Calculated properties

| formula | space group | system | theory | remark | result | experiment |
|---|---|---|---|---|---|---|
| antiperovskite Sc3InN | Pm-3m | uniaxial strain ∥ [111]: -1% | WC | - | average DOS within approximately ±0.2 eV of the Fermi level 0.474 states/eV per atom | - |
| LaLiAuAg | R3m | - | hybrid DFT (HSE06) | - | computed energy gap 0.00 eV | - |
| HfInSeS | R3m | - | MACE-MPA-0 (machine-learned potential) | - | mean atomic volume 25.9 Å³ per atom | - |
| CaNbNO2 | P4mm | - | hybrid DFT (HSE06) | - | mean atomic volume 13.7 Å³ per atom | - |
| AgInGa | Ima2 | - | DFT-PBEsol | - | ρ_calc 8.212 g/cm^3; average nearest-neighbor distance 2.778 Å; cell length a 5.469 Å; unit-cell parameter b 6.649 Å; unit cell dimension c 6.504 Å; ⟨d⟩ from the Ga site to its 15 NNs 3.226 Å | - |
| K2ZrTeO6 | Fm-3m | - | HSE06+BSE | - | refractive index n at 589 nm with electron-hole interaction 2.031 | - |
| zinc blende CdTe | F-43m | uniaxial strain ∥ [110]: -0.8% | TASK | - | computed smallest direct gap 1.881 eV | unstrained CdTe (F-43m): band gap 1.45 eV (298 K) |
| GaAlS2Se | Cm | - | DFT (LDA) | - | electron band mass 0.21 m₀ | - |
| AgGa2BiTe2 | I-4m2 | - | DFT-PBEsol | - | isotropic shear modulus μ (Hill approximation) 17.09 GPa; isotropic Young's modulus in the Voigt–Reuss–Hill (VRH) scheme 45.57 GPa; elastic stiffness coefficient c11 67.63 GPa; elastic stiffness coefficient c12 29.65 GPa; elastic stiffness coefficient c13 38.15 GPa; elastic stiffness coefficient c33 62.31 GPa | - |
| C15 LaNi2 | - | - | DFT (r2SCAN) | - | E_f -0.25 eV per atom | LaNi2 (phase not stated): formation enthalpy -59.9 kJ/mol |
| Cs2PbCl4Br2 | I4/mmm | - | DFT-PBEsol | - | isotropic shear modulus μ (Hill approximation) 5.86 GPa; isotropic Young's modulus in the Voigt–Reuss–Hill (VRH) scheme 14.92 GPa; elastic stiffness coefficient c11 19.29 GPa; elastic stiffness coefficient c12 5.43 GPa; elastic stiffness coefficient c13 8.46 GPa | - |
| CuSiO3 | Pmma | biaxially strained by -1% in the (001) plane | SevenNet-0+D3(BJ) (machine-learned potential) | not the ground state | lowest Γ-point phonon frequency excluding acoustic modes (imaginary reported as negative) 57.96 cm^-1 | - |
| chalcostibite CuSbS2 | Pnma | -1.6% biaxial strain in the (001) plane | PET-OMat-S+D3(BJ) (machine-learned potential) | - | energy difference ΔE with respect to the unstrained lattice 3.163 meV atom⁻¹; average of the two in-plane principal stresses (tension taken as positive) -1.588 GPa | - |
| TaTe2H | R3m | - | rev-vdW-DF2 | - | elastic stiffness coefficient c33 40.25 GPa; elastic stiffness coefficient c44 13.86 GPa; Hill-averaged Poisson ratio 0.221 | - |
| Sc2In2C | R-3m | - | DFT-PBEsol | without LO-TO splitting | top zone-centre optical mode 500 cm^-1 | - |
| Cs2TeO4 | I4/mmm | - | DFT-PBEsol | - | direction-averaged hole mass mh (harmonic mean) 1.638 m₀; isotropic shear modulus μ (Hill approximation) 29.13 GPa; isotropic Young's modulus in the Voigt–Reuss–Hill (VRH) scheme 69.95 GPa; elastic stiffness coefficient c11 148.0 GPa; elastic stiffness coefficient c12 24.89 GPa | - |